Calculated properties

a free-standing Hf$_{0.5}$Zr$_{0.5}$O$_2$ slab (parent phase: polar orthorhombic Pca21, orientation: (001), cation layers: 6) (polar axis along c, alternating Hf/Zr layers, substitution of 2 Cl for one O, 1 per face per 26 Å² cell, face polarity labels taken from the as-cut slab) was studied in PBEsol on r²SCAN+rVV10 geometries (remark: not checked against measurements; the film left that phase as it relaxed, and what it became depends on the search), where its surface excess energy per unit area, averaged over the top and bottom surfaces and referenced to the crystal and free HCl and H$_2$O at 0 K equals 0.970 J m-2, its excess energy over the bulk monoclinic (P21/c) polymorph and free HCl and H$_2$O molecules at 0 K equals 322.6 meV per cation and its vacuum level on the side the polarization points toward minus that on the opposite side equals -0.06 eV.